- intermediate in the aqueous cleavage of the Si-O bond of Si(OH)-O at a bridgehead of the cage Si(OSiH2O)3SiH (a cluster model of SiO2) by HF2⁻, 3 further explicit waters, etchant at 1 mol/L, associative path; at this point: adduct: ωB97M-V/SMD//B3LYP-D4 Si-O Wiberg bond order (bond to the leaving group) 0.49, intrinsic atomic orbital charge on the central Si 1.90 e, intrinsic atomic orbital charge on the leaving O -1.01 e, Si-F Wiberg bond order (new bond) 0.49
- third transition state in the aqueous cleavage of the Si-O bond of Si(OH)3-OAl(OH)3⁻ (a cluster model of a silicate of Al) by H3PO4, 3 further explicit waters, etchant at 1 mol/L, associative path; at this point: Si-O breaks: ωB97M-V/SMD//B3LYP-D4 Si-O Wiberg bond order (bond to the leaving group) 0.28, intrinsic atomic orbital charge on the central Si 1.89 e, intrinsic atomic orbital charge on the leaving O -0.91 e
- transition state in the aqueous cleavage of the Si-O bond of Si(CH3)3-OSi(CH3)3 by acid hydrolysis with H3O⁺, 3 further explicit waters, etchant at 1 mol/L, direct path with no adduct; at this point: Si-O forms and Si-O breaks: ωB97M-V/SMD//B3LYP-D4 (remark: a structure keeps a stray imaginary mode) Si-O Wiberg bond order (bond to the leaving group) 0.46, intrinsic atomic orbital charge on the central Si 1.51 e, intrinsic atomic orbital charge on the leaving O -0.81 e, Si-O Wiberg bond order (forming bond) 0.16
- first transition structure for scission of the Si-O bond of Si(OH)3-OSi(OH)3, a molecular model of SiO2, by the F⁻ ion in water, 2 further explicit waters, etchant at 1 mol/L, associative path; at this point: Si-F forms: ωB97M-V/SMD//B3LYP-D4 Si-O Wiberg bond order (bond to the leaving group) 0.67, intrinsic atomic orbital charge on the central Si 1.91 e, intrinsic atomic orbital charge on the leaving O -1.03 e, Si-F Wiberg bond order (forming bond) 0.28
- third transition state in the aqueous cleavage of the Si-O bond of Si(OH)3-OSiH3 (a cluster model of SiO2) by HF with H3PO4, 3 further explicit waters, etchant at 1 mol/L, its parts already together, associative path; at this point: Si-O breaks: ωB97M-V/SMD//B3LYP-D4 Si-O Wiberg bond order (bond to the leaving group) 0.12, intrinsic atomic orbital charge on the central Si 1.98 e, intrinsic atomic orbital charge on the leaving O -0.90 e
- first intermediate in the aqueous cleavage of the Si-O bond of SiF3-OSi(OH)2F (a cluster model of SiO2) by water (helped by H3PO4), 3 further explicit waters, etchant at 1 mol/L, associative path; at this point: adduct: ωB97M-V/SMD//B3LYP-D4 Si-O Wiberg bond order (bond to the leaving group) 0.68, intrinsic atomic orbital charge on the central Si 2.05 e, intrinsic atomic orbital charge on the leaving O -1.03 e
- first transition state in the aqueous cleavage of the Si-O bond of Si(CH3)3-OSi(OH)3 (a cluster model of a silylated oxide or low-k film) by NH2O⁻, 3 further explicit waters, etchant at 1 mol/L, associative path; at this point: Si-O forms: ωB97M-V/SMD//B3LYP-D4 Si-O Wiberg bond order (bond to the leaving group) 0.58, intrinsic atomic orbital charge on the central Si 1.53 e, intrinsic atomic orbital charge on the leaving O -1.01 e, Si-O Wiberg bond order (forming bond) 0.13
- 2nd TS for Si-O cleavage with H2PO4⁻(aq) as the etching species and the Si(OSiH3)(OH)2-OSiH3 cluster standing in for SiO2, 3 further explicit waters, etchant at 1 mol/L, associative path; at this point: Si-O breaks and H transfer: ωB97M-V/SMD//B3LYP-D4 Si-O Wiberg bond order (bond to the leaving group) 0.41, intrinsic atomic orbital charge on the central Si 1.86 e, intrinsic atomic orbital charge on the leaving O -0.92 e
- second intermediate in the aqueous cleavage of the Si-O bond of SiF2-O in the ring SiF2O(SiH2O)4 (a cluster model of SiO2) by H3PO4, 3 further explicit waters, etchant at 1 mol/L, associative path; at this point: adduct: ωB97M-V/SMD//B3LYP-D4 Si-O Wiberg bond order (bond to the leaving group) 0.39, intrinsic atomic orbital charge on the central Si 1.99 e, intrinsic atomic orbital charge on the leaving O -0.84 e
- the first transition state in the aqueous cleavage of the Si-O bond of Si(OSiH3)(OH)2-OSiH3 (a cluster model of SiO2) by water (helped by H2PO4⁻), 3 further explicit waters, etchant at 1 mol/L, associative path; at this point: Si-O forms: ωB97M-V/SMD//B3LYP-D4 Si-O Wiberg bond order (bond to the leaving group) 0.67, intrinsic atomic orbital charge on the central Si 1.90 e, intrinsic atomic orbital charge on the leaving O -1.00 e, Si-O Wiberg bond order (forming bond) 0.17
- the second transition state in the aqueous cleavage of the Si-O bond of Si(OSiH3)2(OH)-OSiH3 (a cluster model of SiO2) by H2SO4, 3 further explicit waters, etchant at 1 mol/L, its parts already together, associative path; at this point: Si-O breaks: ωB97M-V/SMD//B3LYP-D4 Si-O Wiberg bond order (bond to the leaving group) 0.18, intrinsic atomic orbital charge on the central Si 1.90 e, intrinsic atomic orbital charge on the leaving O -0.86 e
- the intermediate in the aqueous cleavage of the Si-O bond of Si(OSiH3)2(OH)-OSiH3 (a cluster model of SiO2) by HO2⁻ (keeping its O-O bond), 3 further explicit waters, etchant at 1 mol/L, associative path; at this point: adduct: ωB97M-V/SMD//B3LYP-D4 Si-O Wiberg bond order (bond to the leaving group) 0.66, intrinsic atomic orbital charge on the central Si 1.84 e, intrinsic atomic orbital charge on the leaving O -1.02 e
- first transition state in the aqueous cleavage of the Si-O bond of Si(OSiH3)(OH)2-OSiH3 (a cluster model of SiO2) by HO2⁻ (keeping its O-O bond), 3 further explicit waters, etchant at 1 mol/L, associative path; at this point: Si-O forms: ωB97M-V/SMD//B3LYP-D4 Si-O Wiberg bond order (bond to the leaving group) 0.68, intrinsic atomic orbital charge on the central Si 1.88 e, intrinsic atomic orbital charge on the leaving O -1.02 e, Si-O Wiberg bond order (forming bond) 0.20
- TS1 structure on the aqueous-phase pathway for Si–O scission of Si(OSiH3)3-OH (a molecular model of SiO2) by the HF2⁻ anion, 3 further explicit waters, etchant at 1 mol/L, associative path; at this point: Si-F forms and 2 H transfers: ωB97M-V/SMD//B3LYP-D4 Si-O Wiberg bond order (bond to the leaving group) 0.73, intrinsic atomic orbital charge on the central Si 1.90 e, intrinsic atomic orbital charge on the leaving O -0.88 e, Si-F Wiberg bond order (forming bond) 0.18